Calculations on LiPd2 (Fd-3m) with DFT-PBEsol yield a net moment of 0.00 μB/atom.
With r2SCAN+U, we obtain for Ba3FeO5 (Ibam) a net moment of 0.00 μB/atom.
With DFT-r2SCAN, we obtain for BiCsF7Lu (Imma) a net moment of 0.00 μB/atom.
With HSEsol, we obtain for ordered Cs0.5Rb0.5SnI3 (Pm) a net moment of 0.00 μB/atom.
With DFT-PBE, we obtain for CrLi2Sb (I4/mmm) a net moment of 0.00 μB/atom.
Calculations on Mn2Sn3Ti3 (Cmcm) with DFT-r2SCAN (remark: the magnetic order is undecided) yield a net moment of 0.00 μB/atom.
Calculations on KMgVO4 (potassium magnesium orthovanadate) (R-3) with DFT-r2SCAN yield a net moment of 0.00 μB/atom.
Calculations on F18Mn5Ni4 (P321) with r2SCAN+U yield a net moment of 0.63 μB/atom.
Calculations on LiMgSn2Yb2 (P-6m2) with DFT-r2SCAN yield a net moment of 0.00 μB/atom.
Calculations on FeTc2O8 (C2/m) with r2SCAN+rVV10 (remark: the magnetic order is undecided) yield a net moment of 0.36 μB/atom.
Calculations on H3N5W3 (R3m) with DFT-r2SCAN yield a net moment of 0.00 μB/atom.
Calculations on K2MnF5 (potassium pentafluoromanganate(III)) (C2/m) with r2SCAN+U yield a net moment of 0.00 μB/atom.
With DFT-PBE, we obtain for B4IrNb3 (Pmmm) a net moment of 0.00 μB/atom.
With r2SCAN+rVV10, we obtain for F8Sc2Sn (Cmcm) a net moment of 0.00 μB/atom.
Calculations on orthorhombic platinum monogermanide with DFT-r2SCAN yield a net moment of 0.00 μB/atom.
With DFT-PBE, we obtain for PtScZn (Cmcm) a net moment of 0.00 μB/atom.